Computed values

We ran DFT-PBEsol on Ta randomly substituted for Mo in molybdenum (Mo) (#229) (N_defects/N_sites = 6.0/100) and found that its shortest distance from Ta to the nearest Ta is 2.76 Å, its shortest distance from Ta to the nearest Mo is 2.68 Å and its shortest distance from Mo to the nearest Mo is 2.66 Å.